Computed values

At the DFT-r2SCAN level, LaPt2Cu2 (space group P4/mmm) shows a D_calc of 11.73 g/cm³, a nearest-neighbor distance averaged over all atoms of 2.652 Å, an a of 4.061 Å, a unit-cell parameter c of 5.634 Å and a mean distance between the copper site and the 4 closest atoms of 2.525 Å.